DFT results

formula; space group; system; method; remark; ionization energy [eV]; experiment
B2 KCl; Pm-3m; (110) surface, 10.9 Å film; HSE06@PBE; -; 6.58; KCl (phase not stated): ionisation energy = 8.6 eV (valence band below vacuum level, electron absorption)
(100) orthorhombic MgZn₂Te₃ surface; Imm2; 10.9 Å thin film; r2SCAN+D3(BJ); -; 5.60; -
ScGeBiTe₄; -; two-dimensional (2D) nanosheet; DFT-LDA; doubtful; 5.95; -
monoclinic BiSb₃Te₆; Pm; two-dimensional (2D) nanosheet, 1-layer slab; PBE+D3(BJ); -; 5.01; -
ScNbO4; Pmn21; (100) surface, 5.1 Å film; DFT (PBEsol); -; 6.68; -
(110) CsCl-type CsI surface; Pm3̄m; 9.6 Å thin film; PBE+D3(BJ); -; 4.88; CsI (Pm-3m): ionisation energy = 6.45 eV (photoelectric threshold)
(100) monoclinic PdPtS₂ surface; P2/m; 9.2 Å thin film; DFT (PBEsol); -; 5.45; -
(112̄0) trigonal InGaAlAs₃ surface; P3m1; 8.2 Å thin film; PBE+D4; -; 5.06; -
AgGaO2; P3m1; (11-20) surface, 6.3 Å film; DFT (PBEsol); -; 6.16; -
monoclinic NiPtO₄; P2/m; two-dimensional (2D) nanosheet, 1-layer slab; rev-vdW-DF2; -; 7.59; -
SnZnSe2; R3m; sheet, 3 layers; PBE+D3(BJ); doubtful; 6.12; -
(110) zinc-blende AlAs surface; -; 14.1 Å thin film; RPBE; -; 5.26; AlAs (F-43m): ionisation energy = 6 eV
(112̄0) trigonal MgHg₂S₂Se surface; P3m1; 6.3 Å thin film; DFT (PBE); -; 5.60; -
(110) elpasolite Rb₂NaCoF₆ surface; -; 6.1 Å thin film; rSCAN; -; 6.33; -
trigonal Te; P3121; (0001) surface, 11.9 Å film; LAK; -; 5.19; Te (P3121): ionisation energy = 4.9 eV (sum of gap and electron affinity)
ZrHf₂S₆; -; two-dimensional (2D) nanosheet; DFT (r2SCAN); -; 6.65; -